DFT results

compound & symmetry & system & method & result \\
\hline
cubic YCu2In & Fm-3m & on the lattice of YAg2In & DFT-PBEsol & mean density of states in a window of roughly ±0.2 eV centred on EF 0.410 states/eV per atom; average band velocity magnitude at EF 6.593 10⁵ m/s \\
rhombohedral ordered Ga0.5Al0.5N & R-3m & +1% biaxial strain in the (11-20) plane & DFT-PBEsol & longitudinal sound velocity vl (polycrystalline) 8.890 km s⁻¹; S-wave velocity of the polycrystalline material 5.394 km s⁻¹; Debye characteristic temperature from elastic data 852.9 K \\
cubic ordered Zn0.75Cd0.25O & Pm-3m & - & DFT (LDA) & GH 76.04 GPa; VRH-averaged elastic modulus E 201.9 GPa; highest zone-center phonon frequency of the computed cell 575.4 cm-1; ν (Hill average) 0.328; longitudinal sound velocity vl (polycrystalline) 6.286 km s⁻¹; S-wave velocity of the polycrystalline material 3.182 km s⁻¹ \\
tetragonal Al2Ir & P4/mmm & - & PET-OMAD-S (machine-learned potential) & bulk modulus B0 150 GPa \\